First-principles data

| crystal | symmetry | functional | computed bandgap [eV] |
|---|---|---|---|
| monoclinic Rb2CaNpO4 | P2/m | r2SCAN+U | 2.1 |
| tetragonal NaCu2VSe4 | P-42m | HSE06 | 1.6 |
| monoclinic SrPt2GaSn | P21/m | r2SCAN | 0.0 |
| tetragonal BaMnSi | P4/nmm | HSE06 | 0.0 |
| orthorhombic Hf3Pd4Zn4 | Immm | r2SCAN | 0.0 |
| Zn2GaAl3 | P63/mmc | r2SCAN | 0.0 |
| FeOF | Pnma | r2SCAN+U | 2.9 |
| orthorhombic LiScSiO4 | Pnma | GW (G0W0@r2SCAN) | 8.1 |
| orthorhombic RbPb2F5 | Immm | r2SCAN | 4.4 |
| rhombohedral Ni2Se3 | R-3c | r2SCAN | 0.0 |
| CsAgFeF6 | Pnma | HSE06 | 2.5 |
| monoclinic Rb2NaAmCl6 | C2/m | HSE06 | 3.1 |
| monoclinic C10H12CdN2O8S2 | P21/c | HSE06 | 5.3 |
| monoclinic Tl2CdPuSe4 | P2/m | HSE06 | 0.4 |
| orthorhombic Ba5Te4Se | Immm | GW (G0W0@r2SCAN) | 3.0 |
| tetragonal RbMnCoAs2 | I-4m2 | HSE06 | 0.0 |